DFT results

Task: estimate the DFT (r2SCAN) result for SrZn2O3 [Immm].
Answer: shortest Zn–O bond length 1.96 Å and shortest Sr–O bond length 2.66 Å

Q: What does HSE06 + spin-orbit coupling give for holes in ScTaO4 [C2/c]?
A: The Seebeck coefficient α for a doping density of 1e+18/cm³ at 600 K is 762 uV/K, the Seebeck coefficient α for a doping density of 1e+19/cm³ at 600 K is 564 uV/K, the Seebeck coefficient α for a doping density of 1e+20/cm³ at 600 K is 366 uV/K and the Seebeck coefficient α for a doping density of 1e+21/cm³ at 600 K is 173 uV/K.

Task: estimate the DFT (r2SCAN) result for AgMg(CO3)2 [P-1, triclinic].
Answer: high-frequency edge of the phonon DOS 1564 cm⁻¹, highest zone-centre LO frequency 1557 cm⁻¹, average phonon frequency 557 cm⁻¹, first-moment Debye temperature 1068 K, largest phonon band gap 235 cm⁻¹ and zero-point energy 103.6 meV/atom

Q: What does HSE06 + spin-orbit coupling give for electrons in MgZnS2 [Pmc21]?
A: The peak relaxation-time-normalized power factor at room temperature is 2.0 ×10¹⁰ W/(m K² s), the peak relaxation-time-normalized power factor at 600 K is 5.5 ×10¹⁰ W/(m K² s) and the peak relaxation-time-normalized power factor at 900 K is 9.9 ×10¹⁰ W/(m K² s).

Task: estimate the r2SCAN+U result for NiGeO3 [R-3, rhombohedral] (at 600 K).
Answer: median free path of the heat carriers 28 nm, median group velocity of heat-carrying phonons 4.0 km/s and median lifetime of heat-carrying phonons 6.2 ps

Task: estimate the DFT (r2SCAN) result for Cu3NbTe2S2 [Cmm2, orthorhombic] (at 600 K).
Answer: 3rd-order/2nd-order force ratio in percent for thermal displacements with classical statistics 27, percentage of the inverse lifetime of heat-carrying phonons due to four-phonon collisions 19 and percentage of κ_lat carried by phonon coherences 3

Task: estimate the DFT (r2SCAN) result for LiAg3O2 [Ibam, orthorhombic].
Answer: average longitudinal optical (LO) phonon energy 50 meV

Task: estimate the HSE06 + spin-orbit coupling result for p-type conduction in Na2PtC2 [P-3m1, trigonal].
Answer: Seebeck coefficient α for a doping density of 1e+18/cm³ at 600 K 584 uV/K, Seebeck coefficient α for a doping density of 1e+19/cm³ at 600 K 508 uV/K, Seebeck coefficient α for a doping density of 1e+20/cm³ at 600 K 315 uV/K and Seebeck coefficient α for a doping density of 1e+21/cm³ at 600 K 136 uV/K